DFT results

crystal & system & functional & remark & result \\
\hline
gaseous BMe(OH2) & name: aqua(methyl)boron & PBE0-D3(BJ)//ωB97X-D3(BJ) & not checked against measurements & vertical ionization energy 9.09 eV; adiabatic ionization energy 6.15 eV \\
gaseous AsH2(NH2) & name: aminoarsine & PBE0-D3(BJ)//ωB97X-D3(BJ) & not checked against measurements & vertical ionization energy 9.77 eV; adiabatic ionization energy 8.55 eV \\
gaseous Zr(MeCp)2Me & name: methylbis(methylcyclopentadienyl)zirconium & ωB97M-V//ωB97X-D3(BJ) & not checked against measurements & vertical ionization energy 5.57 eV; adiabatic ionization energy 5.57 eV; vertical electron affinity 0.02 eV \\
gaseous Rh(OMe)2 & name: dimethoxorhodium & ωB97M-V//ωB97X-D3(BJ) & not checked against measurements & vertical ionization energy 8.69 eV; adiabatic ionization energy (the cation is rearranged) 6.99 eV; vertical electron affinity 0.98 eV; adiabatic electron affinity (the anion is rearranged) 1.77 eV; anion vertical detachment energy (the anion is rearranged) 2.19 eV \\
gaseous NbO(OMe)2 & name: dimethoxooxoniobium & r2SCAN-D4//ωB97X-D3(BJ) & not checked against measurements & vertical ionization energy 7.31 eV; adiabatic ionization energy 7.00 eV; vertical electron affinity 0.53 eV; adiabatic electron affinity 0.68 eV; anion vertical detachment energy 0.72 eV \\
gaseous OsCl3 & name: osmium trichloride & CCSD(T)//ωB97X-D3(BJ) & not checked against measurements & vertical ionization energy 9.32 eV; adiabatic ionization energy 8.83 eV; vertical electron affinity 2.65 eV; adiabatic electron affinity 3.05 eV \\
gaseous InCl2(NiPr2) & name: dichloro(diisopropylamido)indium & B2GP-PLYP-D3(BJ)//ωB97X-D3(BJ) & not checked against measurements & vertical ionization energy 8.22 eV; adiabatic ionization energy 7.61 eV; vertical electron affinity 0.27 eV; adiabatic electron affinity 1.70 eV; anion vertical detachment energy 2.56 eV \\
gaseous SiH(CF3) & name: hydrido(trifluoromethyl)silicon & B2GP-PLYP-D3(BJ)//ωB97X-D3(BJ) & not checked against measurements & vertical ionization energy 10.00 eV; adiabatic ionization energy 9.45 eV; vertical electron affinity 1.60 eV; anion vertical detachment energy 1.81 eV \\
gaseous PCl2(SMe) & name: dichloro(methanethiolato)phosphine & r2SCAN-D4//ωB97X-D3(BJ) & not checked against measurements & vertical ionization energy 9.41 eV; adiabatic ionization energy 8.67 eV; adiabatic electron affinity 1.35 eV; anion vertical detachment energy 2.89 eV \\
gaseous Rh(CNMe) & name: (methyl isocyanide)rhodium & r2SCAN-D4//ωB97X-D3(BJ) & not checked against measurements & vertical ionization energy 6.65 eV; adiabatic ionization energy 6.67 eV; vertical electron affinity 0.45 eV; adiabatic electron affinity 1.02 eV; anion vertical detachment energy 1.23 eV \\
gaseous NsBu2 & name: di-sec-butylaminyl radical & r2SCAN-D4//ωB97X-D3(BJ) & not checked against measurements & vertical ionization energy 8.44 eV; adiabatic ionization energy (the cation is rearranged) 4.64 eV; vertical electron affinity 0.45 eV; anion vertical detachment energy 0.85 eV \\
gaseous AlBr3(thf) & name: tribromo(tetrahydrofuran)aluminium & r2SCAN-D4//ωB97X-D3(BJ) & not checked against measurements & vertical ionization energy 9.17 eV; adiabatic ionization energy 8.97 eV; adiabatic electron affinity (the anion is in loosely held pieces) 0.38 eV; anion vertical detachment energy (the anion is in loosely held pieces) 2.94 eV \\